CrFe₂ [Fmmm, orthorhombic]
functional: r²SCAN
DOS near EF (about ±0.4 eV): 0.762 states/eV per atom
largest single-site spin moment (m_max): 2.416 μB

Si8C5Ge3 [Pm]
functional: r²SCAN
DOS near EF (about ±0.4 eV): 0.171 states/eV per atom

InLiO [P4/mmm, tetragonal]
functional: PBEsol
DOS near EF (about ±0.4 eV): 0.165 states/eV per atom

TaMo3S6Se2 [Pm]
functional: PBE+D3(BJ)
remark: doubtful
DOS near EF (about ±0.4 eV): 0.256 states/eV per atom